DFT results

Compound; Space group; Case; Functional; Result; experiment
Li2 O3 Ti1; C2/m, #12; ordering with C2/m symmetry, 50% of pairs unlike; GGA-PBE; "mass density 3.363 g/cm3; ⟨dNN⟩ 2.009 angstrom"; Li2 O3 Ti1 (C2/c): density = 3.42 g/cm³
Mn1 O6 Sr2 Zr1; P4/mmm, #123; -; GGA-PBEsol; "mass density 5.501 g/cm3; ⟨dNN⟩ 2.092 angstrom; cell parameter a 4.010 angstrom; c 7.836 angstrom; average of the 6 shortest interatomic distances from the Zr site 2.033 angstrom"; -
Ti3Se4Te2; P-3m1; -; PBE+D3(BJ); "mass density 6.037 g/cm3; ⟨dNN⟩ 2.611 angstrom; cell parameter a 3.539 angstrom; c 18.12 angstrom; average of the 6 shortest interatomic distances from the Ti site 2.612 angstrom"; -
LaV2BiO6; R32; -; GGA-PBEsol; "mass density 7.779 g/cm3; ⟨dNN⟩ 2.056 angstrom; cell parameter a 5.549 angstrom; c 13.11 angstrom; average of the 6 shortest interatomic distances from the V site 1.980 angstrom"; -
Cd1 Mg1 S2; P3m1, #156; -; GGA-PBE; "mass density 3.396 g/cm3; ⟨dNN⟩ 2.495 angstrom; cell parameter a 4.123 angstrom; c 6.672 angstrom; average of the 4 shortest interatomic distances from the Mg site 2.485 angstrom"; -
Br1 Cl2 Cs1 Ge1; P4/mmm, #123; -; GGA-PBEsol; "mass density 3.955 g/cm3; ⟨dNN⟩ 2.852 angstrom; cell parameter a 5.216 angstrom; c 5.498 angstrom; average of the 6 shortest interatomic distances from the Ge site 2.655 angstrom"; -
S1 Se1 Sn2; P4/mmm, #123; -; GGA-PBEsol; "mass density 5.776 g/cm3; ⟨dNN⟩ 2.925 angstrom; cell parameter a 4.137 angstrom; c 5.853 angstrom; average of the 6 shortest interatomic distances from the Sn site 2.926 angstrom"; -
Eu1 Pb1 S2; R-3m, #166; -; GGA-PBEsol; "mass density 7.009 g/cm3; ⟨dNN⟩ 2.902 angstrom; cell parameter a 4.132 angstrom; c 20.35 angstrom; average of the 6 shortest interatomic distances from the Eu site 2.875 angstrom"; -